First-principles data

compound	space group	functional	result
Cu3TaTeSe2S	Cm	r2SCAN+rVV10	aa component of the lattice thermal conductivity tensor at room temperature (BTE with r2SCAN force constants) 5.05 W/mK; lattice contribution to the thermal conductivity along b at room temperature (Boltzmann transport, r2SCAN meta-GGA) 5.17 W/mK; c-axis phonon thermal conductivity κ_ph at room temperature (Boltzmann transport equation, r²SCAN meta-GGA) 5.10 W/mK; phonon MFP at 50% of cumulative κ_L at room temperature from the Boltzmann transport equation with r2SCAN 104.9 nm; mean κ_lat at room temperature with no phonon–isotope scattering (r2SCAN phonon BTE) 5.17 W/mK; τ_4ph⁻¹/τ_tot⁻¹ for heat-carrying modes (r2SCAN-BTE, T = 300 K) 8.2 %
1T-HfS2	-	r2SCAN+rVV10	aa component of the lattice thermal conductivity tensor at room temperature (BTE with r2SCAN force constants) 18.95 W/mK; lattice contribution to the thermal conductivity along b at room temperature (Boltzmann transport, r2SCAN meta-GGA) 18.95 W/mK; c-axis phonon thermal conductivity κ_ph at room temperature (Boltzmann transport equation, r²SCAN meta-GGA) 2.96 W/mK; phonon MFP at 50% of cumulative κ_L at room temperature from the Boltzmann transport equation with r2SCAN 90.7 nm; mean κ_lat at room temperature with no phonon–isotope scattering (r2SCAN phonon BTE) 13.71 W/mK; τ_4ph⁻¹/τ_tot⁻¹ for heat-carrying modes (r2SCAN-BTE, T = 300 K) 6.1 %
In4S4Sn	No. 205	DFT (r2SCAN)	aa component of the lattice thermal conductivity tensor at room temperature (BTE with r2SCAN force constants) 4.37 W/mK; lattice contribution to the thermal conductivity along b at room temperature (Boltzmann transport, r2SCAN meta-GGA) 4.37 W/mK; c-axis phonon thermal conductivity κ_ph at room temperature (Boltzmann transport equation, r²SCAN meta-GGA) 4.37 W/mK; phonon MFP at 50% of cumulative κ_L at room temperature from the Boltzmann transport equation with r2SCAN 301.4 nm; mean κ_lat at room temperature with no phonon–isotope scattering (r2SCAN phonon BTE) 4.38 W/mK; τ_4ph⁻¹/τ_tot⁻¹ for heat-carrying modes (r2SCAN-BTE, T = 300 K) 7.3 %
Cs2HfS3	No. 63	r2SCAN+rVV10	aa component of the lattice thermal conductivity tensor at room temperature (BTE with r2SCAN force constants) 0.45 W/mK; lattice contribution to the thermal conductivity along b at room temperature (Boltzmann transport, r2SCAN meta-GGA) 0.55 W/mK; c-axis phonon thermal conductivity κ_ph at room temperature (Boltzmann transport equation, r²SCAN meta-GGA) 1.24 W/mK; phonon MFP at 50% of cumulative κ_L at room temperature from the Boltzmann transport equation with r2SCAN 4.4 nm; mean κ_lat at room temperature with no phonon–isotope scattering (r2SCAN phonon BTE) 0.76 W/mK; τ_4ph⁻¹/τ_tot⁻¹ for heat-carrying modes (r2SCAN-BTE, T = 300 K) 19.9 %
LiLuTe2	No. 156	DFT (r2SCAN)	aa component of the lattice thermal conductivity tensor at room temperature (BTE with r2SCAN force constants) 5.18 W/mK; lattice contribution to the thermal conductivity along b at room temperature (Boltzmann transport, r2SCAN meta-GGA) 5.18 W/mK; c-axis phonon thermal conductivity κ_ph at room temperature (Boltzmann transport equation, r²SCAN meta-GGA) 3.07 W/mK; phonon MFP at 50% of cumulative κ_L at room temperature from the Boltzmann transport equation with r2SCAN 63.8 nm; mean κ_lat at room temperature with no phonon–isotope scattering (r2SCAN phonon BTE) 4.52 W/mK; τ_4ph⁻¹/τ_tot⁻¹ for heat-carrying modes (r2SCAN-BTE, T = 300 K) 11.0 %
CdAs2	I4122	r2SCAN+rVV10	aa component of the lattice thermal conductivity tensor at room temperature (BTE with r2SCAN force constants) 2.72 W/mK; lattice contribution to the thermal conductivity along b at room temperature (Boltzmann transport, r2SCAN meta-GGA) 2.72 W/mK; c-axis phonon thermal conductivity κ_ph at room temperature (Boltzmann transport equation, r²SCAN meta-GGA) 5.51 W/mK; phonon MFP at 50% of cumulative κ_L at room temperature from the Boltzmann transport equation with r2SCAN 62.6 nm; mean κ_lat at room temperature with no phonon–isotope scattering (r2SCAN phonon BTE) 3.67 W/mK; τ_4ph⁻¹/τ_tot⁻¹ for heat-carrying modes (r2SCAN-BTE, T = 300 K) 11.4 %
MgZn4O5	P3m1	DFT (r2SCAN)	aa component of the lattice thermal conductivity tensor at room temperature (BTE with r2SCAN force constants) 35.78 W/mK; lattice contribution to the thermal conductivity along b at room temperature (Boltzmann transport, r2SCAN meta-GGA) 35.78 W/mK; c-axis phonon thermal conductivity κ_ph at room temperature (Boltzmann transport equation, r²SCAN meta-GGA) 19.00 W/mK; phonon MFP at 50% of cumulative κ_L at room temperature from the Boltzmann transport equation with r2SCAN 76.7 nm; mean κ_lat at room temperature with no phonon–isotope scattering (r2SCAN phonon BTE) 33.07 W/mK; 4ph share of heat-carrying phonon scattering at room temperature in r2SCAN 9.1 %
BaO4Te	No. 14	DFT (r2SCAN)	aa component of the lattice thermal conductivity tensor at room temperature (BTE with r2SCAN force constants) 1.84 W/mK; lattice contribution to the thermal conductivity along b at room temperature (Boltzmann transport, r2SCAN meta-GGA) 2.68 W/mK; c-axis phonon thermal conductivity κ_ph at room temperature (Boltzmann transport equation, r²SCAN meta-GGA) 1.89 W/mK; phonon MFP at 50% of cumulative κ_L at room temperature from the Boltzmann transport equation with r2SCAN 18.0 nm; mean κ_lat at room temperature with no phonon–isotope scattering (r2SCAN phonon BTE) 2.13 W/mK; τ_4ph⁻¹/τ_tot⁻¹ for heat-carrying modes (r2SCAN-BTE, T = 300 K) 8.9 %